Simulation summary

inverse spinel magnesium orthostannate (No. 74) | SCAN0 | theoretical E_g^dir: 5.538 eV
PtPd3Sc2 (No. 166) | HSE06 | DOS within ~0.2 eV of E_F: 0.552 states/eV per atom | Voigt–Reuss–Hill shear modulus: 55.88 GPa | VRH Young's modulus: 149.8 GPa | elastic constant C11: 236.1 GPa | elastic constant C12: 121.5 GPa | elastic constant C13: 105.7 GPa
RbPdO6Br (P312) | r²SCAN+D3(BJ)-ATM | heat of formation: -0.35 eV atom⁻¹
In2GaBP4 (No. 6) | r2SCAN (remark: without LO-TO splitting) | highest Γ-point phonon frequency: 654 cm⁻¹
Al2CaTe4 (No. 97) | r2SCAN | mean atomic volume: 32.1 Å³ per atom
BiIrTi (No. 216), under 2 GPa | HSE06 | frequency of the lowest Γ-point optical mode (negative values denote imaginary frequencies): 173.2 cm⁻¹
TaTiMoP3 (R3) | PBEsol | frequency of the lowest Γ-point optical mode (negative values denote imaginary frequencies): 171.9 cm⁻¹
Ga2Sc6N (No. 225) | PBEsol | bulk modulus K: 86 GPa
BrCl (bromine monochloride) (No. 63), under biaxial strain of +1% in the (100) plane, other dimensions fixed | LDA (VWN) | theoretical E_g^dir: 1.854 eV
Cd4HgZnS6 (P3m1) | r²SCAN+SOC | heat of formation: -0.74 eV atom⁻¹
ilmenite-type zinc metatitanate (No. 148) | PBEsol | theoretical bandgap: 3.07 eV [expt.: band gap 3.1 eV]
Sb2S3 (Pmn21) | optB88-vdW | frequency of the lowest Γ-point optical mode (negative values denote imaginary frequencies): 29.25 cm⁻¹
FeTi (No. 65), using the MnFe cell parameters | PBEsol+DMFT | largest lasting magnetic moment of any d shell in the paramagnetic regime: 0.467 μ_B | largest equal-time local magnetic moment of any d shell: 1.740 μ_B | quasiparticle mass renormalization: 1.458
AlAgAu2 (No. 71) | BEEF-vdW (remark: doubtful: it relaxed to a cell whose proportions differ from the given one's by over 8%) | DOS within ~0.2 eV of E_F: 0.273 states/eV per atom | mean Fermi speed: 10.36 10⁵ m/s | free-carrier plasma energy averaged over all directions: 7.192 eV | direction-averaged resistivity scaling figure of merit (ρ_0λ): 11.10 10⁻¹⁶ Ω m²
ordered Hg0.25Zn0.75Se0.25Te0.75 (No. 25), +2.25% shear deformation between [100] and [010] | HISS+SOC | theoretical E_g^dir: 1.404 eV | E(ε) − E(0): 0.716 meV/atom | shear stress τ: 0.361 GPa
YK3I6 (No. 148) | PET-OMat-S (machine-learned potential) | bulk modulus K: 9 GPa
TeSO4 (Ima2) | HSE06 | lattice parameter along the a axis: 6.569 Å | cell length b: 12.39 Å | volumetric mass density: 4.003 g cm⁻³ | mean nearest-neighbour (NN) spacing: 1.650 Å | avg. distance from S to its 3 NNs: 1.540 Å
ordered K0.5Na0.5AuSe (No. 38) | PBEsol | average ε_∞: 5.759 | polarization-averaged long-wavelength refractive index: 2.400
SnGe5Se5Te (No. 156) | HSE06 | theoretical E_g^dir: 0.724 eV
ordered Mg0.75Zn0.25O (No. 156), ε_biax = +1.5% in the (0001) plane | PET-OMat-S (machine-learned potential) | E(ε) − E(0): 3.805 meV/atom | mean in-plane stress σ_∥ (positive = tensile): 3.251 GPa
ordered Na0.5Li1.5SrTe2 (No. 8) | PET-MAD-S 1.6 (machine-learned potential) | Voigt–Reuss–Hill shear modulus: 17.41 GPa | VRH Young's modulus: 43.76 GPa | polycrystalline Poisson's ratio ν (Hill average): 0.257 | longitudinal sound velocity v_l (polycrystalline): 3.642 km s⁻¹ | aggregate shear-wave velocity V_S: 2.083 km s⁻¹ | Debye temperature from elastic constants: 221.3 K
β1-trinickel silicide | OFR2 | theoretical bandgap: 0.00 eV [expt.: band gap 0 eV (metallic, no gap)]
Al2Co3Ge (No. 65) | rev-vdW-DF2 (remark: doubtful: it includes the strain energy of another functional's geometry) | heat of formation: -0.45 eV atom⁻¹
TiCu4Te4 (No. 121) | r2SCAN (remark: doubtful) | reciprocal of the direction-averaged inverse hole effective mass: 0.851 m₀
TlK2CsCl4 (No. 10), ε_biax = +0.8% in the (001) plane | r2SCAN | first-shell Tl bond distance (max.): 3.298 Å | ε_⊥ (normal to the (001) plane): -0.949 %
MgP3 (No. 166) | PET-MAD-S 1.6 (machine-learned potential) | heat of formation: -0.21 eV atom⁻¹
ordered Ta2W0.5Mo0.5Ru (No. 38) | r2SCAN | DOS within ~0.2 eV of E_F: 0.291 states/eV per atom
NaBaTa2O6 (P4/mmm) | LDA | heat of formation: -3.18 eV atom⁻¹
Zr4CN2O (P2/m), on the lattice of Ti4CN2O | r2SCAN | DOS within ~0.2 eV of E_F: 0.249 states/eV per atom
CdSnS2 (No. 156), using the SnHgS2 cell parameters | LDA (remark: doubtful: it relaxed to a cell whose proportions differ from the given one's by over 8%) | frequency of the lowest Γ-point optical mode (negative values denote imaginary frequencies): 25.98 cm⁻¹
LiHfIrGe (F-43m), +3% shear strain between [001] and [110] | BEEF-vdW | theoretical E_g^dir: 1.206 eV
SnPtPd2 (No. 123), ε_biax = -3% in the (001) plane | r2SCAN | ε_⊥ (normal to the (001) plane): 3.532 %